Computed values

- Ta5Pd (P4/mmm): PBEsol B0 214 GPa
- rhombohedral KAg2InCl6 (R-3): PBEsol B0 17 GPa